Computed values

r2SCAN+rVV10 predicts that RbMnUSe3 (space group #63) has a Mn-projected spin moment magnitude from a calculation with spin-orbit coupling of 4.03 Bohr magnetons, a U-projected spin moment magnitude from a calculation with spin-orbit coupling of 2.27 Bohr magnetons and a total spin mag. moment incl. SO coupling of 2.10 μB per formula unit.
DFT-r2SCAN predicts that Sr2CePuO6 (space group #14) has a Pu-projected spin moment magnitude from a calculation with spin-orbit coupling of 3.34 Bohr magnetons and a total spin mag. moment incl. SO coupling of 3.83 μB per formula unit.